DFT results

1. In₂GaAl₃Sb₆ [No. 21]: DFT (PBEsol) softest optical mode frequency at q = 0 (negative if unstable) 42.48 cm-1, mean κ_lat (T = 300 K) 12.58 W m⁻¹ K⁻¹, isotropic average of the lattice thermal conductivity tensor at 300 K in the absence of isotopic disorder 12.65 W m⁻¹ K⁻¹
2. Bi12SnO20 [I23]: MACE-MPA-0 (machine-learned potential) softest optical mode frequency at q = 0 (negative if unstable) 40.70 cm-1
3. BaGaH₅ [No. 216]: HSE06 hybrid DFT softest optical mode frequency at q = 0 (negative if unstable) 109.0 cm-1
4. TiMoCN [No. 119]: PET-MAD-S 1.6 (machine-learned potential) softest optical mode frequency at q = 0 (negative if unstable) -191.9 cm-1
5. Ag₂MnSiS₃Se [No. 8]: DFT (PBEsol) softest optical mode frequency at q = 0 (negative if unstable) 37.05 cm-1
6. Sn₄AsSbBr₂ [No. 10]: PET-OMat-S (machine-learned potential) softest optical mode frequency at q = 0 (negative if unstable) 15.55 cm-1
7. CrFe4Pt [F-43m]: HSE06 hybrid DFT softest optical mode frequency at q = 0 (negative if unstable) 39.50 cm-1
8. ordered Sn₀.₈₇₅Si₀.₁₂₅ [No. 160], +1.5% biaxial strain parallel to (112̄0): r2SCAN meta-GGA softest optical mode frequency at q = 0 (negative if unstable) 31.89 cm-1
9. Na₂Bi₂O₂SSe [No. 99], ε_[001] = +1.5%, uniaxial: r2SCAN+D4 softest optical mode frequency at q = 0 (negative if unstable) -33.99 cm-1, average electronic part of the relative permittivity 7.148, zero-frequency electronic refractive index (directional average) 2.674
10. BiAlPAs [P-4m2]: r2SCAN meta-GGA softest optical mode frequency at q = 0 (negative if unstable) -77.82 cm-1
11. Mg₄BeSe₂Te₃ [No. 44]: DFT (PBEsol) softest optical mode frequency at q = 0 (negative if unstable) 34.05 cm-1
12. CaN₂Cl₂ [No. 12]: vdW-DF3-opt2 softest optical mode frequency at q = 0 (negative if unstable) 34.77 cm-1